Ca₂Pt₄ZnSi₃ [P-4m2] | r2SCAN meta-GGA | formation energy: -0.98 eV/atom
Na₂PdBr₆ [P2₁/c] | r2SCAN+rVV10 | average Bader charge of Na: 0.89 e | average Bader charge of Pd: 0.71 e | average Bader charge of Br: -0.41 e